| formula | space group | system | functional | remark | result |
|---|---|---|---|---|---|
| Ga3In5Se5S3 | P3m1 | antimony-for-sulfur substitution (site 1 of 3), 1 in 9 | rVV10 | doubtful | net spin magnetisation per cell 0.106 Bohr magnetons; maximum site-projected spin moment 0.023 Bohr magnetons |
| Al2Cr | - | (001)-cut slab, about 12 Å thick, with Mg for the outermost Al | hybrid DFT (HSE06) | - | calculated E_gap 0.0 eV |
| Mo2SSeTe2 | - | neutral missing selenium atom in a sheet, 36-atom cell | N12-SX | - | calculated maximum gap around the Fermi energy 1.383 eV; calculated ε(lowest unoccupied) − ε(highest occupied) 1.383 eV |
| In6GaN7 | I-4m2 | Al substituting for In (site 3 of 3), 8.33% Al | PBE0+SOC | - | calculated maximum gap around the Fermi energy 1.617 eV; calculated ε(lowest unoccupied) − ε(highest occupied) 1.617 eV |
| ZnPd2Ba6 | P-31m | (11-20) facet, 15.7 Å film | DFT (r2SCAN) | - | average nearest-neighbor distance 3.148 Å; slab thickness d between the centres of the outermost atoms 14.46 Å; shortest interatomic distance d_min 3.040 Å |
| Y5ScSiSe3S2 | Cm | - | DFT-LDA | - | D(E) averaged from about 0.4 eV below to about 0.4 eV above EF 0.401 states/eV per atom |
| Sn3PtNb12 | Pmmm | neutral missing tin atom (site 1 of 2), 32-atom cell | DFT (PBEsol) | - | D(E) averaged from about 0.4 eV below to about 0.4 eV above EF 1.126 states/eV per atom |
| FeCd4OTe3Se | P1 | - | SCAN+rVV10 | - | magnetic moment 0.4 Bohr magnetons per atom |
| TcNa2I6 | R-3 | chlorine-for-iodine substitution, 1 in 24 | vdW-DF | - | D(E) averaged from about 0.4 eV below to about 0.4 eV above EF 0.836 states/eV per atom |
| ThBa2S6 | P42/nmc | (100) facet, 8.2 Å film | PET-OMat-S (machine-learned potential) | - | surface energy per unit area 0.4 J/m2 |
| divanadium phosphide | Pnma | niobium-for-vanadium substitution (13-fold site), 12.5% Nb | hybrid DFT (HSE06) | - | D(E) averaged from about 0.4 eV below to about 0.4 eV above EF 0.516 states/eV per atom |
| Sn2SrRb2Se4 | C2/m | - | PET-MAD-S 1.6 (machine-learned potential) | - | heat of formation -1.2 eV atom⁻¹ |
| PtIr3 | P4/mmm | palladium-for-platinum substitution, 1 in 8 | optB88-vdW | doubtful: it includes the strain energy of another functional's geometry | substitution energy E_sub 0.1 eV |
| PdCa4O6 | R-3c | lanthanum-for-calcium substitution (6-fold site), 1 in 16 | SevenNet-l3i5 (machine-learned potential) | - | substitution energy E_sub -1.3 eV |
| AlWTaTi | P4mm | (110) facet, 11.5 Å film | DFT-LDA | - | D(E) averaged from about 0.2 eV below to about 0.2 eV above EF 0.798 states/eV per atom |
| NbIr | - | (101) film, about 9 Å thick, with Ta for the outermost Nb | MGGAC | - | D(E) averaged from about 0.2 eV below to about 0.2 eV above EF 0.786 states/eV per atom |